Computed values

At the LDA level, hcp argon in No. 194 (under 1 GPa pressure) shows a hole effective mass (harmonic mean over directions) of 1.722 m0. According to GLLB-SC, Ba2BiTaO6 in C2/m (-1.5% biaxial strain in the (010) plane) has a hole effective mass (harmonic mean over directions) of 0.457 m0. At the LAK level, Pb₂H₂Cl₄ in No. 14 shows a hole effective mass (harmonic mean over directions) of 1.221 m0. According to PBEsol, NiAg₂Mn₂O₆ in No. 146 (remark: doubtful) has a hole effective mass (harmonic mean over directions) of 3.831 m0.